Simulation summary

At the r2SCAN level, a Zn atom (bonded to 5 O at 1.91 to 2.36 Å) in a-InZnO (In:Zn = 2:1) (sample 8, generated by quenching, no defect introduced) (remark: such values missed their lab check; a learned potential made the glass) shows a ⁶⁷Zn quadrupolar coupling constant C_Q of -22.7 MHz and a quadrupolar asymmetry parameter η_Q of 0.25. According to rev-vdW-DF2//r2SCAN+rVV10, the reaction In-O-H* + ZnEt2 → In-O-ZnEt* + C2H6 (next cycle's ligand exchange; following O-H* + InMe3 → O-InMe2* + CH4 and then O-InMe2* + H2O → O-InMe(OH)* + CH4 and then O-InMe(OH)* + H2O → O-In(OH)2* + CH4; the grafted In is bonded to one O and one OH of the surface) on α-cristobalite SiO2(101) with 4.9 single silanols per nm² (1.63 nm² cell) (remark: r2SCAN+rVV10 missed its lab check on barriers; the starting surface has a lower form) has an activation energy E_a measured from the adsorbed state of 0.68 eV, a ΔE_TS (vs. separated reactants) of 0.13 eV and an overall barrier for reaction and desorption, taken as the largest uphill energy difference from any earlier to any later state of 0.68 eV. At the DD-PBE0 on HSE06 geometries level, Ir incorporated on the Ti sublattice in rutile (TiO2) (charge +3, spin 1, about D2h symmetry, nucleus: Ir with 6 O at 1.88 to 1.89 Å, part of the defect and with the most spin) (remark: transition-metal guests' couplings missed their lab check; the ground state is unsure; much of the isotropic part may be the PAW potential's error; the PAW potential made test molecules' isotropic parts too large; the orbital term is left out, and may be large; the isotropic part lacks core polarization) shows an A_iso(¹⁹³Ir) of -66.7 MHz. At the PBEsol on HSE06 geometries level, the Ag–Ga complex (Ag_Zn–Ga_Zn) in zincite (ZnO) (charge +1, spin 1/2, about C1 symmetry, nucleus: Zn with 4 O at 1.96 to 1.99 Å, 3.08 Å from the atom with the most spin) (remark: the isotropic part lacks core polarization) shows a ⁶⁷Zn Fermi contact parameter a of -4.96 MHz and a b(⁶⁷Zn) (hyperfine convention A∥ = a + 2b) of 1.22 MHz. At the r2SCAN-D4//ωB97X-D3(BJ) level, the reaction of WO2(NH2)Cl with NH3 to form WO2(NH2)2 and HCl in the gas phase (remark: the same calculation in ωB97M-V missed its lab check on activation energies; the saddle lies below the separated products) shows a 298 K activation enthalpy for the singlet channel measured from the separated-reactant asymptote of 44.6 kJ mol⁻¹. At the ωB97M-V//ωB97X-D3(BJ) level, the reaction of WCl2F4 with HCl to form WCl3F3 and HF in the gas phase (remark: this method missed its lab check on activation energies) shows a 298 K activation enthalpy for the singlet channel measured from the separated-reactant asymptote of 100.9 kJ mol⁻¹. At the harmonic transition-state theory on rev-vdW-DF2 level, CH3CH2OH* → CH3CH2O* + H* on Ru(0001) precovered with 2.0 CH2CHCHCH2/nm² (simulation cell of 1.02 nm² in the surface plane) (remark: this method missed its lab check on clean surfaces' barriers) shows a log10 of the forward rate constant in s⁻¹ at 200 °C of 9.3, a log10 of the forward rate constant in s⁻¹ at 300 °C of 9.9, a log10 of the forward rate constant in s⁻¹ at 400 °C of 10.4 and a log10 of the site-normalized backward rate constant in s⁻¹ at unit coverages, 300 °C of 3.3. At the TASK on r2SCAN+rVV10 geometries level, MoS2 (2H polytype, P63/mmc) containing 7.7×10²⁰ Sb atoms per cm³ on 2.08% of its S lattice sites (non-SOC calculation, bulk layered phase, ordered array of charge-neutral dopants, undoped lattice constants from r2SCAN+rVV10) (remark: the same calculation in HSE06 missed its lab check) shows a m*_opt (undoped host + jellium, same hole concentration) of 0.824 m₀ and an unscreened plasma energy E_p of the host crystal with the same hole density compensated by jellium instead of dopant ions of 1.13 eV. According to LAK on r2SCAN geometries, a Ga atom (bonded to 4 O; 3.97 Å from the defect) at an O vacancy (charge 0; the missing O was bonded to 2 In and 2 Ga; nearest metals Ga at 1.0 Å, Ga at 2.2 Å, In at 2.2 Å, In at 2.8 Å and Ga at 3.2 Å) in a-InGaO (In:Ga = 1:5) (remark: such values missed their lab check; a learned potential made the glass) has a ⁷¹Ga quadrupolar coupling constant C_Q of 22.9 MHz. At the PBEsol on HSE06 geometries level, the Au–Mn complex (Au_Si–Mn_i) in diamond cubic Si (Fd-3m, cubic) (charge 0, spin 2, about Cs symmetry, nucleus: Au with 4 Si at 2.33 to 2.47 Å and 1 Mn at 2.54 Å, part of the defect, 2.54 Å from the atom with the most spin) (remark: sensitive to the k-mesh) shows a net unpaired spin inside the atomic Voronoi polyhedron of -0.018 electrons. At the r2SCAN level, the Si–O complex (Si_Hf–O_i) in HfO2 (Pca21, orthorhombic) (charge +2, at a 3-fold site of O, C1 symmetry, atom: the defect's O with the longer distance to its nearest O, with 1 O, 1 Si and 2 Hf as neighbours) shows a largest eigenvalue of the on-site force-constant matrix (all other atoms held fixed) of 24.9 eV/Å², a middle eigenvalue of the on-site force-constant matrix with all other atoms held fixed of 20.5 eV/Å² and a lowest eigenvalue of the single-atom Hessian (all other atoms frozen) of 8.64 eV/Å². At the ωB97X-D3(BJ) level, the transition state of the gas-phase protolysis Ru(CH3)Cp(CO)2 + HI → Ru(CH3)I(CO)2 + CpH (singlet path) shows a distance between the Ru and C atoms of the bond being broken of 2.26 angstrom, a Mayer bond order for the Ru-C bond being cleaved of 1.74, a distance between the H and I atoms of the bond being broken of 2.22 angstrom, a Mayer bond order for the H-I bond being cleaved of 0.38, a r_Ru–I (forming bond) of 3.73 angstrom and a Mayer bond order of the forming Ru-I bond of 0.14. According to HSE06 on r2SCAN+rVV10 geometries, sphalerite-type AlN with Li and Ta occupying 16.7% and 16.7% of the cation sublattice, respectively (relaxed lattice parameters and positions (zero stress), one Al32Li8Ta8N48 SQS, no configurational averaging) (remark: not checked against measurements) has a valence band top measured from that of the wurtzite phase, using anion alignment of -0.09 eV and a CBO with respect to the wurtzite phase (anion-aligned, positive if higher than in wurtzite) of -0.24 eV. At the r2SCAN+rVV10//rev-vdW-DF2 level, the surface step Rh(acac)3* → Rh(CH3C(O)CHC(CH2)O)(acac)2* + H* on a slab of Rh(211) carrying 4.5 preadsorbed Si atoms per nm² (1.78 nm² cell, acac: acetylacetonate) (remark: the same calculation in rev-vdW-DF2 missed its lab check on clean surfaces' barriers; the slab's lower magnetic state isn't used) shows an energy barrier for the surface reaction from the adsorbed initial state of 0.59 eV, an energy of the activated complex relative to the reactant in the gas phase of -3.15 eV and a change in transition-state energy from the clean surface, with both energies relative to the gas of 0.11 eV. According to r2SCAN+rVV10 on r2SCAN geometries, the recoil ejection of GeF from the surface of fluorinated rutile GeO2(110), with 5.6 terminal F and 5.6 bridging F per nm² (outward-normal kick to the whole GeF group incl. shared ligands, 4 Ge-O, 1 Ge-F and 1 F-Ge bonds to the surface, Ge 1.96 Å below the highest atom, 1.07 nm² cell, 0 K) (remark: not checked against measurements) has an energy to remove a neutral GeF fragment to infinity without any relaxation of 13.60 eV. According to r2SCAN, Ge diffusing interstitially in Ta4N3 (I4/mmm, tetragonal) (ordered-vacancy NaCl-type structure) has a Bader atomic charge of germanium in the transition-state configuration of -1.47 e, a magnetic moment of Ge at the transition state of 0 Bohr magnetons, a relaxation volume at the saddle point of 25.0 Å3, a minimum Ge-Ta distance at the transition state of 2.38 angstrom and a minimum Ge-N distance at the transition state of 2.88 angstrom. At the r2SCAN+rVV10//rev-vdW-DF2 level, the reaction cod* + O* → cyclo[CH2CH2CHCHCH2CHCHCH]* + OH* on Ir(100) (cod: 1,5-cyclooctadiene) (remark: the same calculation in rev-vdW-DF2 missed its lab check) shows an activation energy relative to the separately adsorbed reactants of 0.99 eV. At the HSE06 ΔSCF on r2SCAN+rVV10 geometries level, a C atom (in a molecule with no bond to the surface; bonded to H, 2 C and Hf; one of 8 alike) of intact adsorbed Hf(MeCp)2Me(OMe) on hydroxylated α-Al2O3(0001), with 15.3 bridging OH per nm² (coverage 0.73 per nm²) (remark: not checked against measurements) shows a core-level C 1s binding-energy shift (relative to C bonded to H, 2 C and Hf in gaseous Hf(MeCp)2Me(OMe), a mean over 8 such atoms) of -0.78 eV. According to DD-r2SCAN + one-dimensional multiphonon theory with HSE06 coupling, vanadium incorporated on the La sublattice in hexagonal La2O3 (spin state with total moment 2 μB for defect charge 0 and 3 μB for defect charge -1) (remark: one vibration describes it poorly; from an extrapolated curve; other routes probably dominate; such values missed their lab check badly, and real capture can be far faster) has a direct MPE electron capture cross section at 300 K (initial charge 0) of 1.6e-17 cm². At the rev-vdW-DF2 level, an ordered monolayer of the amine C8H19N (R-NH2 → RNH2*, R = octyl) on bare WC(0001), ending in W (2-molecule cell, 3.9 molecules/nm²) (remark: not checked against measurements) shows a monolayer formation energy per molecule from the uncoated substrate and the vapor (negative values favorable) of -1.75 eV, an areal reaction energy ΔE/A (uncoated surface and gas as reference, ΔE < 0 favorable) of -6.8 eV/nm² and a work function of the bare surface of 5.13 eV. At the transition-state theory with Eckart tunneling on ωB97M-V//ωB97X-D3(BJ) level, the gas-phase reaction CH3C(O)OH + SiCl(OSiH3)3 → HCl + Si(OSiH3)3(OC(O)(CH3)) (second reactant: a molecular model of a chloride; surface modeled: silica) (remark: not checked against measurements) shows a log10 k at 100 °C (high-pressure limit, k in cm³ molecule⁻¹ s⁻¹) of -26.0, a log10 k at 200 °C (high-pressure limit, k in cm³ molecule⁻¹ s⁻¹) of -23.9, a log10 k at 300 °C (high-pressure limit, k in cm³ molecule⁻¹ s⁻¹) of -22.5 and a log10 k at 400 °C (high-pressure limit, k in cm³ molecule⁻¹ s⁻¹) of -21.5. According to r2SCAN, GaAlAs2 (space group P-4m2) with 12.5% of the Ga atoms replaced by Si (1.4×10²¹ cm⁻³) (ordered alloy supercell, periodic charge-neutral doping, pristine r2SCAN lattice constants, SOC not included) (remark: the same calculation in HSE06 missed its lab check; the sampled k-points may miss some valleys) has a blue shift of the absorption edge of the undoped host at the same electron concentration in jellium of 0.495 eV, an optical mass of the pristine host at the same free-electron density with compensating jellium of 0.365 m₀ and an unscreened plasma energy E_p of the undoped host with an equal conduction-electron density on a uniform positive background of 2.27 eV. According to RPBE//r2SCAN+rVV10, the reaction HBr(g) → HBr(surface, split or whole) on HBr-covered rutile SnO2(110) (4.7 HBr/nm², initially bare) (lateral cell area of 1.29 nm²) (remark: not checked against measurements; sensitive to the slab's thickness) has a ΔE_r averaged over coverage from 0 to this value of -1.16 eV and a mean reaction energy between 3.1 nm⁻² and this coverage of -0.55 eV. At the LAK on r2SCAN geometries level, InGaZnO4 (R3m) with B on 11.1% of the Zn sites (1.4×10²¹ cm⁻³) (crystal with Ga and Zn in separate layers, periodic array of neutral dopants, at the undoped r2SCAN lattice, site symmetry m, no spin-orbit coupling) (remark: not checked against measurements; another form is close in energy, and other methods may prefer it) shows an ε_F − ε_c for rigid undoped-host bands at matched electron concentration of 1.309 eV and a N(E_F) of the undoped host with rigid bands filled to the same electron concentration of 2.1e+21 per eV per cm³. According to optB88-vdW//rev-vdW-DF2, surface-bound HCO on (210)-oriented HfSi (silicon termination, axial lengths b < c < a) (remark: the same calculation in rev-vdW-DF2 missed its lab check) has an E_f [CH4(g)/H2O(g)/H2(g) reference] of 0.81 eV. According to r2SCAN, Y,P-codoped polar orthorhombic HfO2 (Pca2₁) with 6.25% Y and 6.25% P on the cation sites (relaxed lattice parameters and positions (zero stress), one Hf28Y2P2O64 SQS, no configurational averaging) (remark: not checked against measurements) has a mean high-frequency relative permittivity of 4.49. According to HSE06-D3(BJ)//r2SCAN+rVV10 with a CCSD(T) cluster correction, the etch step (*C)3CH + CF3(g) → (*C)3C• + CHF3(g) (CF3• taking H) on diamond(111):H at one monolayer, one H bonded to each outermost C atom (periodic slab with a lateral area of 0.88 nm²) (remark: this method missed its lab check on barriers; semilocal DFT tends to lower or remove radicals' barriers) has an E_a (from the adsorbed state) of 0.43 eV, a ΔE_TS vs. isolated reactants of 0.29 eV, a reverse barrier from the adsorbed products of 0.78 eV and an overall reaction barrier, taken as the greatest climb from any state to a later one on the energy profile including desorption of 0.43 eV. At the PBEsol ΔSCF on r2SCAN+rVV10 geometries level, a surface Pt atom (bonded to H and 9 Pt; 1.1 Å below the adsorbate-free surface's top heavy atom) beside reacted pyridine (split into C5H4N (on O and Pt) and H (on Pt)) on Pt(111), with a quarter layer of O in fcc hollows (2×2) (coverage 0.94 per nm²) (remark: its lab check passed, but had no case like this; other products may be lower) shows a Pt 4f7/2 binding energy (referenced to the Fermi level, calibrated to one measured line) of 71.54 eV and a Pt 4f7/2 core-level shift with respect to the substrate line of 0.48 eV. At the harmonic transition-state theory on rev-vdW-DF2 level, the reaction Ti(CH3CH(CH2)CH3)CpCl2* → Ti(CH3C(CH2)CH3)CpCl2* + H* on Al-terminated Al3Ti(110) (remark: this method missed its lab check on barriers; an adsorbate's ring lies on the surface, and has nearly left its metal; the barrier may be too low, as DFT didn't follow the whole path) shows a log10 of the forward rate constant in s⁻¹ at 200 °C of 5.6, a log10 of the forward rate constant in s⁻¹ at 300 °C of 6.9 and a log10 of the forward rate constant in s⁻¹ at 400 °C of 7.8. According to r2SCAN, IrAl (CsCl prototype), Σ3 (112)[1-10] symmetric tilt grain boundary, Ta on Ir site (solute concentration at the boundary of 1 atom/0.88 nm²) (remark: not checked against measurements) has a Δ(2γ_int) per solute atom in the Rice-Wang model, solute at its most stable site on either fracture surface (negative = embrittling) of -0.55 eV, a W_sep(segregated) − W_sep(clean), solute at the lowest-energy site on either fracture surface of -0.10 J/m^2 and a solute segregation energy to the free surface of IrAl, substitutional bulk reference, most favourable site on either fracture surface (negative favours segregation) of -1.62 eV. At the optB88-vdW//rev-vdW-DF2 level, the fragmentation of surface-bound Ru(CO)5 into Ru(CO)4 and CO adsorbates on Al-terminated RuAl(100) after preadsorption of 16.1 × 10¹⁴ H atoms/cm² (simulation cell of 1.61 nm² in the surface plane) (remark: the same calculation in rev-vdW-DF2 missed its lab check on clean surfaces' barriers) shows an energy barrier for the surface reaction from the adsorbed initial state of 0.44 eV and a change in transition-state energy from the clean surface, with both energies relative to the gas of -0.07 eV. At the PBEsol level, O at a vacancy of Al near Al on Zr's site in Zr4Al3 (P6/mmm, hexagonal) (one Zr(2d) atom replaced) (remark: not checked against measurements) shows a formation energy relative to that of interstitial O next to a vacancy of Zr, vacancy on the 2d Zr site of -0.54 eV.